Computed values

KAgZn2As2Se6 (space group I222), temperature: 300 by r2SCAN meta-GGA → κL along the highest-κ direction at 300 K (r2SCAN, BTE) 0.56 W/(m K), isotopically pure average lattice thermal conductivity at 300 K (r2SCAN, BTE) 0.53 W/(m K), relative weight of four-phonon processes in the scattering of heat-conducting phonons at 300 K (r2SCAN Boltzmann transport) 25.5 %, κ-weighted median phonon MFP (r2SCAN, BTE, 300 K) 15.2 nm, a-axis lattice thermal conductivity at 300 K (r2SCAN, phonon BTE) 0.45 W/(m K), lattice thermal conductivity along the b axis at 300 K (BTE, r2SCAN) 0.56 W/(m K)
HfMn6GaSn5 (space group P-6m2) by r2SCAN meta-GGA → modulus of elasticity in shear 55 GPa, elastic modulus 130 GPa
Mn8FeGe7N16 (space group P-4) by r2SCAN meta-GGA → average volume per atom 11.7 Å3/atom
ordered Ta₀.₇₅Nb₀.₂₅Tc (space group Im3̄m, #229) by r2SCAN meta-GGA → average volume per atom 16.0 Å3/atom